Crystal  Case  Functional  Remark  Result
Cl at the coincidence interface of Rh(111) with Ti-terminated TiN(111)  one solute atom per 1.00 nm², matched at 16:13 surface cells, rotated by 13.9°, TiN strained by -0.4% and -0.4%  RPBE  the same calculation in r2SCAN missed its lab check; an idealized interface, with no sites tried inside the TiN; the conductor would break within itself first  Rice-Wang strengthening energy per solute atom (positive = strengthening, negative = embrittling), solute remaining on the Rh surface -3.97 eV
isolated neutral S–Bi atom pair  lowest-energy state found, with respect to the isolated atoms  scalar-relativistic PBE0  not checked against measurements; lacks spin-orbit coupling, which matters here  interaction potential at an internuclear distance of 1.6 Å 11.42 eV; interaction potential at an internuclear distance of 1.8 Å 2.062 eV; interaction potential at an internuclear distance of 2 Å -1.864 eV; interaction potential at an internuclear distance of 2.2 Å -3.113 eV